First-principles data

Within r²SCAN+rVV10, a surface C atom (bonded to 4 Si; 2.3 Å below the surface's top heavy atom; one of 12 alike) of OH-covered 4H-SiC (0001) face (one OH per topmost silicon atom) (remark: an idealized termination) is found to have a shortest C–Si bond of 1.87 Å and a maximum bond distance r_max(C–Si) of 1.89 Å.